Simulation summary

WC gives TaNb3Co8Ga4 [Pm-3m] (remark: doubtful: it includes the strain energy of another functional's geometry) a TaCo₂Ga–NbCo₂Ga mixing energy (Fm3̄m endmembers as reference) of -0.361 meV atom⁻¹.